First-principles data

diffusion of the Co vacancy along the coincidence interface of Si-terminated CoSi2(111) with N-terminated wurtzite AlN(000-1), domain-matched at 9:13 surface unit cells, 13.9° twist, AlN carrying strains of 0.7% and 0.7% by r2SCAN (remark: this method missed its lab check; an idealized interface) -> E_segr vs the same defect in bulk CoSi₂ (<0 = bound) -1.27 eV
diffusion of the Co vacancy along the coincidence interface of Si-terminated CoSi2(111) with N-terminated WC-type TaN(0001), domain-matched at 7:12 surface unit cells, 10.9° twist, TaN carrying strains of -2.2% and -2.2% by r2SCAN (remark: this method missed its lab check; an idealized interface; a lower structure may exist; the clean interface may be only metastable) -> E_segr vs the same defect in bulk CoSi₂ (<0 = bound) -1.28 eV
diffusion of the Si self-interstitial along the coincidence interface of Si-terminated CoSi2(111) with Ru(0001), 7:13 surface cells in registry, relative rotation 5.2°, ruthenium strained by 2% and 2% by r2SCAN (remark: this method missed its lab check; an idealized interface; metastable, as the host can rebuild around the defect; the defect's lowest form includes an antisite, and might come apart) -> E_segr vs the same defect in bulk CoSi₂ (<0 = bound) -1.50 eV
diffusion of the Co self-interstitial along the Σ3 (112)[1-10] symmetric tilt grain boundary in fluorite CoSi2 by PBEsol (remark: not checked against measurements; not relaxed in its magnetic state) -> E_segr vs the same defect in bulk CoSi₂ (<0 = bound) -0.35 eV
diffusion of the Co vacancy along the coincidence interface of Si-terminated CoSi2(111) with β-Si3N4(0001), matched at 4:1 surface cells, rotated by 0°, Si3N4 strained by -1.2% and -1.2% by PBEsol (remark: the same calculation in r2SCAN missed its lab check; an idealized interface) -> E_segr vs the same defect in bulk CoSi₂ (<0 = bound) -0.74 eV
diffusion of the Si vacancy along the coincidence interface of Si-terminated CoSi2(111) with bcc Ta(110), 5:8 surface cells in registry, relative rotation 24.7°, tantalum strained by 0.5% and -1.5% by r2SCAN (remark: this method missed its lab check; an idealized interface) -> E_segr vs the same defect in bulk CoSi₂ (<0 = bound) -1.55 eV